When Ga$_2$Pd$_2$LaBa (space group P-3m1) is calculated with PET-MAD-S 1.6 (machine-learned potential), the volume is 25 Å³ per atom.

We ran SevenNet-l3i5+D3(BJ) (machine-learned potential) on GePtO$_4$ (space group I4$_1$md) and found that its formation energy is -1.1 eV per atom.